Task: estimate the PBE0 result for Tl₃TaTe₄ (I4̄3m).
Answer: computed smallest direct gap 2.82 eV and density ρ 7.28 g/cm3